First-principles data

At the SevenNet-l3i5 (machine-learned potential) level, CuHfIn in P6₃mc (remark: doubtful: it relaxed to a cell whose proportions differ from the given one's by over 8%) shows a formation energy of -0.2 eV/atom.
According to GAM, IrLaPt in P-6m2 has a formation energy of -0.4 eV/atom.